First-principles data

r2SCAN+rVV10//rev-vdW-DF2 run on OH adsorbed on Mo(110) precovered with 1.1 PhMe per nm², surface cell area 1.75 nm² (remark: the same calculation in rev-vdW-DF2 missed its lab check on clean surfaces) finished: reaction energy of formation from gaseous H2O and gaseous H2 = -1.50 eV
RPBE//rev-vdW-DF2 run on SiH2Cl adsorbed on the Si-terminated NiSi2(111) surface pre-covered by 15.6 Ni nm⁻², surface cell area 1.15 nm² (remark: the same calculation in rev-vdW-DF2 missed its lab check on clean surfaces) finished: ΔEf (vs. SiH4(g), HCl(g), H2(g)) = -1.75 eV, ΔΔE_ads vs. clean surface (positive = weaker binding) = -0.79 eV
RPBE//rev-vdW-DF2 run on Hf(CH3O)(MeCp)2(NH3) adsorbed on Hf/N-terminated HfN(100) (remark: the same calculation in rev-vdW-DF2 missed its lab check) finished: formation energy referenced to solid Hf and gas-phase CH4, H2O, NH3 and H2 = 13.76 eV
HISS run on In_i near the a-HfO2/a-In3GaZn2O8 interface, 0.5 Å into the amorphous HfO2 from interface 1, bonded to 5 O at charge +3, bonded to 5 O + 1 Zn at charge +1, Fermi level at the VBM of amorphous In3GaZn2O8, against tetragonal In (remark: one site in one model; includes a wider rearrangement of the stack; not converged with the cell's size; a hybrid's energy for a metal is a doubtful reference; not checked against measurements) finished: formation energy of the defect with charge q = +1 = -0.62 eV
HISS run on interstitial O near the interface of monoclinic HfO2(001) on amorphous SiO2, 5.4 Å into the amorphous SiO2 from interface 2, bonded to 2 Si at charge 0, bonded to 2 Si at charge -2, Fermi level at the VBM of monoclinic HfO2, against O2 molecules (remark: one site in one model; the defect moves or rebonds away from this site; not checked against measurements) finished: formation energy of the defect with charge q = 0 = 1.95 eV, formation energy of the defect with charge q = -1 = 5.43 eV
HSE06 (relaxed in HSE06) run on low-density a-InGaZnO4 (5.53 g/cm³) with interstitial O, at a site where it rests at charge 0 as a peroxide ion, with O bonded to Ga at 1.86 Å, and O bonded to Zn at 2.12 Å, Zn at 2.14 Å, In at 2.22 Å, Fermi level at the conduction band minimum, against ½O2 (remark: a learned potential made the glass; not checked against measurements, and a related check on crystals missed; one site in one model; the glass itself moved as HSE06 relaxed it) finished: formation energy at charge -1 = -0.10 eV
optB88-vdW//rev-vdW-DF2 run on TaBr adsorbed on the Al-terminated Al3Ta(110) surface pre-covered by 17.9 Ta nm⁻², surface cell area 1.4 nm² (remark: the same calculation in rev-vdW-DF2 missed its lab check on clean surfaces) finished: E_f [reference phases: Ta(s), HBr(g), H2(g)] = -2.56 eV, ΔΔE_ads vs. clean surface (positive = weaker binding) = -2.19 eV
r2SCAN+rVV10//rev-vdW-DF2 run on AlH(acac) adsorbed on Al-terminated NiAl(100), acac: acetylacetonate (remark: the same calculation in rev-vdW-DF2 missed its lab check) finished: formation energy w.r.t. Al(s) + CH4(g) + H2O(g) + H2(g) = 1.53 eV
RPBE//rev-vdW-DF2 run on Al(CH3)3I adsorbed on Al-terminated D023-ZrAl3(110) (remark: the same calculation in rev-vdW-DF2 missed its lab check; an adsorbate has partly split) finished: formation energy w.r.t. Al(s) + CH4(g) + HI(g) + H2(g) = 0.54 eV
RPBE//rev-vdW-DF2 run on CH2CHC adsorbed on Ir(100) (remark: the same calculation in rev-vdW-DF2 missed its lab check) finished: reaction energy of formation from gaseous CH4 and gaseous H2 = 3.25 eV
HISS run on H_i near the a-HfO2/a-Al2O3 interface, d = 1.1 Å into a-Al2O3 from interface 1, configuration 1 O at q = +1 and 1 Al + 1 Hf at q = -1, EF − EV(a-HfO2) = 0, H2-molecule chemical potential (remark: one site in one model; its depth differs with its charge; not checked against measurements) finished: formation energy of the defect with charge q = +1 = -3.84 eV
rev-vdW-DF2 run on SiH adsorbed on Si-terminated Mo3Si(110) precovered with 5.9 O per nm², 1.35 nm² cell (remark: this method missed its lab check on clean surfaces) finished: reaction energy of formation from gaseous SiH4 and gaseous H2 = -0.52 eV